First-principles data

CoC2N2S2 in C2/m, free-standing 2D crystal, 2L
functional: rVV10
work function: 4.94 eV

(11-20) GaAlN2 surface in P3m1, film thickness 9.4 Å
functional: DFT-PBE
remark: doubtful: it includes the strain energy of another functional's geometry
surface energy σ: 2.00 J m⁻²

VNiF in R3m, (11-20) surface, 6.6 Å film
functional: DFT (LDA)
remark: doubtful: it includes the strain energy of another functional's geometry
surface energy σ: 1.65 J m⁻²

body-centered cubic silver orthophosphate
functional: DFT-PBEsol
ΔE_f: -1.06 eV/atom
measured: formation enthalpy -990 kJ/mol (cubic, 298 K)

NaAs in P2_12_12_1
functional: DFT-PBEsol
atomic volume: 24.0 Å³ per atom

SnGeO4 in Cmmm, In_Ge, 1 of 4 replaced
functional: PBEsol+D3(BJ)-ATM
calculated largest energy gap near the Fermi level: 1.170 eV
calculated occupied-unoccupied gap: 0.000 eV

LuH2 in I4/mmm, neutral H interstitial, under -2% of biaxial strain in the (001) plane, 24-atom cell, H-rich
functional: DFT-PBEsol
formation energy E_f: -0.36 eV

As4P3Br3 in Cm
functional: PBE+D3(BJ)
CBM effective mass: 0.28 m_0